DFT results

TiRu2RhAl2 (Cmmm), -1.2% uniaxial strain along [010]
functional: AM05
density of states within about 0.2 eV of the Fermi level: 0.428 states/eV per atom